First-principles data

Compound & Symmetry & System & lab value & Functional & Remark & Result \\
\hline
Y2Sc3N5 & Immm & (010) surface, 9.3 Å film & - & PET-MAD-S 1.6 (machine-learned potential) & - & surface energy per unit area 1.2 J/m² \\
HfSSe & P3m1 & sheet, 3 layers & - & PBE0@PBE & doubtful: the k-mesh, or the interpolation on it, may be too coarse & theoretical direct gap Eg,dir 3.179 eV \\
NiAg & P-6m2, No. 187 & (11-20) surface, film thickness 4.0 Å & - & r²SCAN & doubtful & magnetic moment 0.4 μB per atom \\
D023 HfAl3 & I4/mmm & - & a = 3.89 Å (TiAl3 type (DO22), high-temperature form), density = 6.31 g/cm³ (X-ray) & PBE & - & lattice constant a 4.004 angstrom; lattice parameter c 17.21 angstrom; crystallographic density Dx 6.247 g/cm³; ⟨dNN⟩ 2.832 angstrom; minimum interatomic distance 2.831 angstrom \\